Within HSE06 (partly with r²SCAN force constants) + T-matrix and Boltzmann transport, hydrogen on the carbon site in 4H-SiC (4H polytype, H displaced from the quasi-cubic C site, q = -1, without phonon-carrier scattering, orientation-averaged) (remark: the same calculation in r2SCAN missed its lab check on dopants that give free carriers; the defect's scattering is probably a little low; from a small supercell, whose images affect the defect strongly; rough, as an atom is too loosely held to be harmonic) is found to have a defect concentration for a 10% reduction in lattice thermal conductivity at 300 K of 8.3e+17 per cm³ and a defect concentration for a 50% reduction in lattice thermal conductivity at 300 K of 1.5e+19 per cm³.